r2SCAN gives Li substituting for Zn (site 4 of 5) in Mg3Zn5S5Se3 [Pm] (1 in 10) (remark: doubtful) a net spin moment of the cell of 0.430 μB and a largest spin moment on one atom of 0.087 μB.
LDA predicts that V_{Cd}⁰ (next to 1 O) in Cd2OS [P3m1] (36-atom cell) (remark: doubtful) has a net spin moment of the cell of 0.002 μB.
AM05 gives Sb_{Si} in andalusite (Al2SiO5) (1 in 4) a net spin moment of the cell of 1 μB.
PBEsol gives V_{In}⁰ (site 3 of 3) in In3Al4P6As [Cm] (42-atom cell) (remark: doubtful) a net spin moment of the cell of 0.499 μB and a largest spin moment on one atom of 0.195 μB.
r2SCAN gives Ge_{As} in a sheet of AsP (25% Ge) (remark: doubtful) a net spin moment of the cell of 0.440 μB and a largest spin moment on one atom of 0.099 μB.
PBEsol gives Au_{Mo} in ZnMoO4 [P2/c] (1 in 4) a net spin moment of the cell of 1 μB and a largest spin moment on one atom of 0.256 μB.
LDA predicts that Se substituting for S (site 1 of 4) in CsCr5S8 [C2/m] (1 in 16) (remark: not the ground state) has a net spin moment of the cell of 30 μB and a largest spin moment on one atom of 3.272 μB.
PBEsol predicts that a neutral Sr vacancy in SrTaNO2 [P4mm] (30-atom cell) (remark: doubtful: the moment doesn't fit the electron count, so bands are partly filled on this k-mesh) has a net spin moment of the cell of 1.258 μB and a largest spin moment on one atom of 0.182 μB.
HSE06 gives Pt_{Ni} in tetragonal spinel NiCr2O4 (1 in 4) a net spin moment of the cell of 28 μB and a largest spin moment on one atom of 2.892 μB.
MS1 gives Sn2Ge2AsO7 [Cm] (far pair) a net spin moment of the cell of 2 μB and a largest spin moment on one atom of 0.432 μB.
SOGGA gives Lu_{Pb} in alpha-PbO2 (1 in 16) a net spin moment of the cell of 1.025 μB and a largest spin moment on one atom of 0.215 μB.
r2SCAN+D4 predicts that a neutral Cl vacancy in RbLiTeCl6 [P312] (27-atom cell) has a net spin moment of the cell of 1 μB and a largest spin moment on one atom of 0.374 μB.
rVV10 gives Zn_{W} in 2H-WTe2 (1 in 8) (remark: doubtful: the moment doesn't fit the electron count, so bands are partly filled on this k-mesh) a net spin moment of the cell of 1.556 μB and a largest spin moment on one atom of 0.321 μB.
r2SCAN+D4 gives Se_{I} in BeZnI4 [C2] (1 in 24) a net spin moment of the cell of 1 μB and a largest spin moment on one atom of 0.426 μB.
r2SCAN predicts that As_{O} (site 2 of 2) in kotoite-type Mn3B2O6 (1 in 24) (remark: not the ground state; doubtful: the cell isn't fully relaxed) has a net spin moment of the cell of 59 μB and a largest spin moment on one atom of 4.439 μB.
RS-DDH gives Sn_{Nb} (site 2 of 2) in Nb2MoO8 [P1] (1 in 6) (remark: doubtful) a net spin moment of the cell of 0.500 μB and a largest spin moment on one atom of 0.272 μB.
optB86b-vdW predicts that Cd_{In} in HInO2 [P2_13] (1 in 8) has a net spin moment of the cell of 0.999 μB and a largest spin moment on one atom of 0.133 μB.
PBEsol gives C substituting for O in cubic antiperovskite Ca3GeO [Pm-3m] (25% C) (remark: doubtful: the moment doesn't fit the electron count, so bands are partly filled on this k-mesh) a net spin moment of the cell of 0.889 μB and a largest spin moment on one atom of 0.357 μB.
r2SCAN predicts that Zn_{Ni} (site 3 of 4) in Sc2Ni9Ga [P4/mmm] (1 in 36) (remark: doubtful: two programs disagree under PBEsol) has a net spin moment of the cell of 6.566 μB.
r2SCAN+D3(BJ) gives V_{S}⁰ (site 2 of 3) in Hf3Sn2S3Se7 [P3m1] (45-atom cell) (remark: doubtful: the moment doesn't fit the electron count, so bands are partly filled on this k-mesh) a net spin moment of the cell of 1.381 μB and a largest spin moment on one atom of 0.224 μB.
HISS predicts that a neutral S vacancy (site 3 of 3) in FeMn2S4 [Cm] (28-atom cell) has a net spin moment of the cell of 5.139 μB and a largest spin moment on one atom of 4.308 μB.
LDA gives a neutral H vacancy in KSrRhH6 [F-43m] (36-atom cell) a net spin moment of the cell of 1 μB and a largest spin moment on one atom of 0.323 μB.
PBEsol gives Bi_{Ca} in CaPdF4 [I4/mcm] (1 in 4) a net spin moment of the cell of 0.995 μB and a largest spin moment on one atom of 0.200 μB.
MVS predicts that Mo_{La} in fergusonite LaNbO4 (1 in 4) has a net spin moment of the cell of 3.001 μB and a largest spin moment on one atom of 2.508 μB.